Simulation summary

Q: What does r2SCAN meta-GGA give for SrRu3C (space group Pm-3m)?
A: The calculated band gap is 0.00 eV.

Task: estimate the HSE06 hybrid DFT result for WAcN3 (space group R3c).
Answer: calculated band gap 1.82 eV